compound; symmetry; case; functional; remark; result
Cs2CdPH; P21/m, No. 11; -; DFT-PBEsol; doubtful; harmonic mean of the directional hole effective masses 2.404 mₑ
Lu2NiZnO6; C2/m; -; DFT-r2SCAN; doubtful; harmonic mean of the directional hole effective masses 1.349 mₑ
Cd6S2SeTe3; Cm, No. 8; +2% biaxial strain in the (001) plane, other dimensions held; DFT-r2SCAN; -; "harmonic mean of the directional hole effective masses 0.246 mₑ; avg. in-plane stress (+ = tension) 1.957 GPa"
calcium manganese fluoride CaMnF6; P312, No. 149; -; DFT-r2SCAN; doubtful; harmonic mean of the directional hole effective masses 5.238 mₑ
orthorhombic Ta3N5; -; +0.5% biaxial strain in the (100) plane; DFT-PBEsol; -; "harmonic mean of the directional hole effective masses 0.523 mₑ; strain energy E_s 0.644 meV/atom; avg. in-plane stress (+ = tension) 1.757 GPa"
strontium sulfide SrS3; Aea2, No. 41; +2.4% biaxial strain in the (001) plane; DFT-PBEsol; -; "harmonic mean of the directional hole effective masses 0.658 mₑ; strain energy E_s 5.036 meV/atom; avg. in-plane stress (+ = tension) 1.390 GPa"
Mg2Ga2O5; P63/mmc; on the lattice of Mg2In2O5; DFT-r2SCAN; doubtful; harmonic mean of the directional hole effective masses 3.970 mₑ
Gd2CN2O2; P-3m1; +1.5% biaxial strain in the (0001) plane, other dimensions held; MS1; -; "harmonic mean of the directional hole effective masses 2.675 mₑ; largest single-site spin moment (m_max) 6.823 μB"